Calculated properties

Ga1 Sc2 Si2 (space group P4/mbm)
functional: PET-OMat-S (machine-learned potential)
C$_{44}$: 69.98 GPa
ν$_{VRH}$: 0.342
longitudinal sound speed in the polycrystalline material: 5.682 km/s
S-wave velocity of the polycrystalline material: 2.788 km/s
Debye temperature (elastic): 358.3 K

Cu1 In1 Nb1 Ni1 (space group F-43m)
functional: HSEsol
C$_{44}$: 99.67 GPa
ν$_{VRH}$: 0.338
longitudinal sound speed in the polycrystalline material: 5.294 km/s
S-wave velocity of the polycrystalline material: 2.619 km/s
Debye temperature (elastic): 359.4 K

Al1 In3 N3 Sb1 (space group P3m1)
functional: PET-OMat-S (machine-learned potential)
C$_{44}$: 27.68 GPa
ν$_{VRH}$: 0.345
longitudinal sound speed in the polycrystalline material: 4.494 km/s
S-wave velocity of the polycrystalline material: 2.187 km/s
Debye temperature (elastic): 274.8 K

Cs2 F1 Rb1 Te1 (space group P4/mmm)
functional: SevenNet-0 (machine-learned potential)
C$_{44}$: 6.28 GPa
ν$_{VRH}$: 0.326
longitudinal sound speed in the polycrystalline material: 2.347 km/s
S-wave velocity of the polycrystalline material: 1.194 km/s
Debye temperature (elastic): 117.2 K

Cu2 Ta1 (space group I4/mmm)
functional: SevenNet-0 (machine-learned potential)
remark: doubtful: it relaxed to a cell whose proportions differ from the given one's by over 8%
C$_{44}$: 81.58 GPa
ν$_{VRH}$: 0.349
longitudinal sound speed in the polycrystalline material: 3.903 km/s
S-wave velocity of the polycrystalline material: 1.878 km/s
Debye temperature (elastic): 260.4 K

ordered Hg$_{0.25}$Zn$_{0.75}$S$_{0.75}$Te$_{0.25}$ (space group R3m)
functional: PET-MAD-S 1.6+D3(BJ) (machine-learned potential)
C$_{44}$: 18.87 GPa
ν$_{VRH}$: 0.342
longitudinal sound speed in the polycrystalline material: 4.025 km/s
S-wave velocity of the polycrystalline material: 1.974 km/s
Debye temperature (elastic): 233.6 K

Au1 C2 P1 V4 (space group P-6m2)
functional: PET-OMat-S (machine-learned potential)
C$_{44}$: 88.94 GPa
ν$_{VRH}$: 0.295
longitudinal sound speed in the polycrystalline material: 6.213 km/s
S-wave velocity of the polycrystalline material: 3.351 km/s
Debye temperature (elastic): 487.9 K

Al1 Nb3 Sn1 W3 (space group R3)
functional: PET-OMAD-S (machine-learned potential)
C$_{44}$: 98.99 GPa
ν$_{VRH}$: 0.314
longitudinal sound speed in the polycrystalline material: 5.032 km/s
S-wave velocity of the polycrystalline material: 2.622 km/s
Debye temperature (elastic): 341.6 K

Mo1 Ru2 Si1 (space group P4/mmm)
functional: PET-OMAD-S (machine-learned potential)
C$_{44}$: 156.3 GPa
ν$_{VRH}$: 0.289
longitudinal sound speed in the polycrystalline material: 6.664 km/s
S-wave velocity of the polycrystalline material: 3.632 km/s
Debye temperature (elastic): 509.5 K

Cd3 Hg2 Mg1 Te6 (space group P3m1)
functional: MACE-MPA-0 (machine-learned potential)
C$_{44}$: 10.34 GPa
ν$_{VRH}$: 0.336
longitudinal sound speed in the polycrystalline material: 2.926 km/s
S-wave velocity of the polycrystalline material: 1.454 km/s
Debye temperature (elastic): 146.3 K

ordered Mg$_{0.5}$Hg$_{0.25}$Zn$_{0.25}$S (space group P-4m2)
functional: PET-MAD-S 1.6 (machine-learned potential)
C$_{44}$: 30.40 GPa
ν$_{VRH}$: 0.343
longitudinal sound speed in the polycrystalline material: 4.705 km/s
S-wave velocity of the polycrystalline material: 2.298 km/s
Debye temperature (elastic): 271.5 K

Ba1 Ga1 Rh2 (space group R-3m)
functional: PET-OMAD-S (machine-learned potential)
C$_{44}$: 14.16 GPa
ν$_{VRH}$: 0.282

Al1 Co1 Cu1 Ti1 (space group F-43m)
functional: PBEsol
C$_{44}$: 102.1 GPa
ν$_{VRH}$: 0.324
longitudinal sound speed in the polycrystalline material: 6.379 km/s
S-wave velocity of the polycrystalline material: 3.252 km/s
Debye temperature (elastic): 466.7 K

LiNaGeF6 (space group P312)
functional: PET-MAD-S 1.6 (machine-learned potential)
C$_{44}$: 22.79 GPa
ν$_{VRH}$: 0.254
longitudinal sound speed in the polycrystalline material: 4.550 km/s
S-wave velocity of the polycrystalline material: 2.615 km/s
Debye temperature (elastic): 379.6 K

Au1 In2 Pd1 (space group P4/mmm)
functional: PET-OMat-S (machine-learned potential)
C$_{44}$: 9.49 GPa
ν$_{VRH}$: 0.452
longitudinal sound speed in the polycrystalline material: 3.077 km/s
S-wave velocity of the polycrystalline material: 0.909 km/s
Debye temperature (elastic): 114.6 K

potassium hexafluoroplatinate(IV) (space group Fm-3m)
functional: vdW-DF2
C$_{44}$: 11.05 GPa
ν$_{VRH}$: 0.324
longitudinal sound speed in the polycrystalline material: 3.168 km/s
S-wave velocity of the polycrystalline material: 1.617 km/s
Debye temperature (elastic): 211.7 K